First-principles data

Formula  Symmetry  Theory  Result
PuU₃Cs₂O₁₂  R3̄m  r2SCAN meta-GGA  μ_Pu 3.52 Bohr magnetons
VMg₃₀CuO₃₂  Pmmm  r2SCAN+U  μ_V 1.52 Bohr magnetons
Cu2InCl6  C2/c  r2SCAN+U+rVV10  μ_Cu 0.33 Bohr magnetons
PuCuCaSe₃  Cmcm  r2SCAN meta-GGA  μ_Cu -0.04 Bohr magnetons; μ_Pu 4.83 Bohr magnetons
C₁₆H₂₀Cl₂FeMnN₆O₂  P1̄  r2SCAN+rVV10  μ_Mn 4.27 Bohr magnetons; μ_Cl 0.03 Bohr magnetons
IrNi₅Fe₆  Cmmm  r2SCAN meta-GGA  μ_Ir 0.55 Bohr magnetons
Be₂₃Ti₆  Fm3̄m  r2SCAN meta-GGA  μ_Ti 0.32 Bohr magnetons
CuC₆H₈O₄·2H₂O  P1̄  r2SCAN+rVV10  μ_Cu 0.70 Bohr magnetons